Simulation summary

PBEsol run on YTlSnI6 [P312] finished: c13 = 10.20 GPa, c33 = 14.50 GPa, c44 = 5.93 GPa, Poisson's ratio (Hill) = 0.357, vL (polycrystal) = 2.011 km s⁻¹, speed of sound (shear waves, polycrystal) = 0.949 km s⁻¹
optB88-vdW run on Sr2SI2 [P-3m1] finished: c13 = 11.27 GPa, c33 = 28.97 GPa, c44 = 7.10 GPa, Poisson's ratio (Hill) = 0.277
HSE06 run on Co2FeGa [P4/mmm] finished: c13 = 77.82 GPa, c33 = 200.2 GPa, c44 = 134.2 GPa, max. atomic spin moment ms = 3.186 μB, Poisson's ratio (Hill) = 0.195, vL (polycrystal) = 5.370 km s⁻¹
PBEsol run on Zn3SeTe2 [I-4m2] finished: c13 = 43.88 GPa, c33 = 73.82 GPa, c44 = 33.63 GPa, Poisson's ratio (Hill) = 0.300, vL (polycrystal) = 3.956 km s⁻¹, speed of sound (shear waves, polycrystal) = 2.112 km s⁻¹
BEEF-vdW run on Sr2SeH2 [P-3m1] finished: c13 = 22.23 GPa, c33 = 70.11 GPa, c44 = 27.72 GPa, Poisson's ratio (Hill) = 0.218, vL (polycrystal) = 4.295 km s⁻¹, speed of sound (shear waves, polycrystal) = 2.578 km s⁻¹
PBEsol run on CsZnSb [P63/mmc] finished: c13 = 8.16 GPa, c33 = 40.04 GPa, c44 = 12.38 GPa, Poisson's ratio (Hill) = 0.228, vL (polycrystal) = 3.204 km s⁻¹, speed of sound (shear waves, polycrystal) = 1.902 km s⁻¹
PBEsol run on TlPbTeI [R3m] finished: c13 = 21.12 GPa, c33 = 42.46 GPa, c44 = 15.60 GPa, Poisson's ratio (Hill) = 0.319, vL (polycrystal) = 2.334 km s⁻¹, speed of sound (shear waves, polycrystal) = 1.202 km s⁻¹
PBEsol run on Y2CuGa [P4/mmm] finished: c13 = 56.87 GPa, c33 = 116.8 GPa, c44 = 45.18 GPa, ħω_p (directional average) = 3.673 eV, bare in-plane plasma frequency ωp,ab = 3.586 eV, ħω_p,c = 3.840 eV
HSE06 run on TiIn3 [I4/mmm] finished: c13 = 44.96 GPa, c33 = 142.5 GPa, c44 = 42.88 GPa, Poisson's ratio (Hill) = 0.267, vL (polycrystal) = 4.320 km s⁻¹, speed of sound (shear waves, polycrystal) = 2.434 km s⁻¹
PBEsol run on NaCd2GaSe4 [I-4] finished: c13 = 38.25 GPa, c33 = 59.61 GPa, c44 = 13.48 GPa, Poisson's ratio (Hill) = 0.375, vL (polycrystal) = 3.527 km s⁻¹, speed of sound (shear waves, polycrystal) = 1.577 km s⁻¹
r2SCAN run on Sr3Se2Te [P-3m1] finished: c13 = 27.50 GPa, c33 = 68.38 GPa, c44 = 34.07 GPa, Poisson's ratio (Hill) = 0.230, vL (polycrystal) = 4.102 km s⁻¹, speed of sound (shear waves, polycrystal) = 2.429 km s⁻¹
PBEsol run on Ba2SrMg [P4/mmm] finished: c13 = 10.84 GPa, c33 = 14.95 GPa, c44 = 13.07 GPa, ħω_p (directional average) = 2.419 eV, bare in-plane plasma frequency ωp,ab = 2.703 eV, ħω_p,c = 1.716 eV
PBEsol run on Hf3Cu [P4/mmm] finished: c13 = 102.3 GPa, c33 = 167.6 GPa, c44 = 66.07 GPa, ħω_p (directional average) = 3.512 eV, bare in-plane plasma frequency ωp,ab = 3.726 eV, ħω_p,c = 3.038 eV
PBEsol run on Na3AuTe2 [R-3c] finished: c13 = 10.96 GPa, c33 = 55.48 GPa, c44 = 7.52 GPa, Poisson's ratio (Hill) = 0.312, vL (polycrystal) = 2.622 km s⁻¹, speed of sound (shear waves, polycrystal) = 1.371 km s⁻¹
PBEsol run on HgMg2S2Se [R3m] finished: c13 = 39.65 GPa, c33 = 77.87 GPa, c44 = 13.66 GPa, Poisson's ratio (Hill) = 0.369, vL (polycrystal) = 4.103 km s⁻¹, speed of sound (shear waves, polycrystal) = 1.868 km s⁻¹
PBEsol run on CsNaY2Se4 [P-6m2] finished: c13 = 21.67 GPa, c33 = 73.44 GPa, c44 = 15.55 GPa, Poisson's ratio (Hill) = 0.275, vL (polycrystal) = 3.773 km s⁻¹, speed of sound (shear waves, polycrystal) = 2.103 km s⁻¹